{"compound": "bare wurtzite ZnO(10-10) after O → 2 F substitution at 4.5 nm⁻²", "system": "recoil ejection of ZnF from the surface, kick along the outward surface normal applied to ZnF as a unit, bridging ligands included, 1 Zn-O, 4 Zn-F and 1 F-Zn surface bonds, Zn 0.88 Å beneath the topmost atom, 1.34 nm² supercell, T = 0 K", "method": "r2SCAN", "remark": "not checked against measurements", "neutral ZnF removal energy at frozen geometry [eV]": 8.36}